When an O vacancy near the interface of monoclinic HfO₂ with its (001) face on amorphous SiO₂ (0.5 Å into the monoclinic HfO2 from interface 2, at a site bonded to 2 Hf + 1 Si) is calculated with HISS (remark: one site in one model; includes a wider rearrangement of the stack; the same calculation in HSE06 missed its lab check), the ε(+2/+1) − E_VBM (monoclinic HfO₂) is 3.78 eV and the ε(+1/0) − E_VBM (monoclinic HfO₂) is 3.98 eV.